Crystal & Symmetry & Case & Method & Result \\
\hline
Zr₄N₃ & P1̄, no. 2 & P replacing N (P_N) (site 1 of 2), 1 in 12 & vdW-DF3-opt1 & density of states within about 0.4 eV of the Fermi energy 0.399 states/eV per atom \\
Ta₃TiMg₃N₈ & R3̄m, no. 166 & neutral Mg self-interstitial (Mgᵢ), 30-atom cell & vdW-DF2 & density of states within about 0.4 eV of the Fermi energy 0.271 states/eV per atom \\
Mg3Y3IrAgCu & P3 & neutral Ag-on-Mg antisite, 27-atom cell & HISS & density of states within about 0.4 eV of the Fermi energy 0.598 states/eV per atom \\
Sn₃ZnZr₅ & P6₃/mcm, no. 193 & In replacing Zn (In_Zn), 1 in 4 & HSE06 & density of states within about 0.4 eV of the Fermi energy 0.561 states/eV per atom \\
AlPt₆Mg & P4/mmm, no. 123 & neutral Pt vacancy (V_Pt) (next to 4 Mg and 8 Pt), 32-atom cell & PBEsol & density of states within about 0.4 eV of the Fermi energy 0.696 states/eV per atom \\
NiIrY₂ & P4/mmm, no. 123 & - & vdW-DF-cx & density of states within about 0.4 eV of the Fermi energy 0.556 states/eV per atom \\
Ta4N5 & I4/m & Ca substituting for Ta, 6.25% Ca & PBEsol & density of states within about 0.4 eV of the Fermi energy 0.220 states/eV per atom \\
Zr₂HfC₃ & I4/mmm, no. 139 & B replacing C (B_C) (next to 4 Hf and 2 Zr), 1 in 15 & r2SCAN+D3(BJ)-ATM & density of states within about 0.4 eV of the Fermi energy 0.173 states/eV per atom \\
Zn₃RhIr₂Y₃ & P6̄2m, no. 189 & Pd replacing Ir (Pd_Ir), 16.7% Pd & r²SCAN & density of states within about 0.4 eV of the Fermi energy 0.497 states/eV per atom \\
Al₄Ni₂CoRu & P4/mmm, no. 123 & - & PBEsol & density of states within about 0.4 eV of the Fermi energy 0.410 states/eV per atom; spin polarization around the Fermi energy -2.25 %; maximum local spin moment 0.532 Bohr magnetons \\
Au₂Nb & P6/mmm, no. 191 & Re replacing Au (Re_Au), 5.56% Re & PBEsol & density of states within about 0.4 eV of the Fermi energy 0.442 states/eV per atom \\
SnPdHf & P6₃mc, no. 186 & - & HSE06 & density of states within about 0.4 eV of the Fermi energy 0.185 states/eV per atom \\